tetragonal IrRhGe4 (I41/amd), (110) surface plane, film 4.2 angstroms in thickness
functional: HSE12+SOC
N(E) within ~0.2 eV of EF: 0.334 states/eV per atom